Computed values

At the PBEsol level, the (100) surface of In2Ga3As5 (space group I-4m2) (6.2 Å film) shows an EA of 4.79 eV.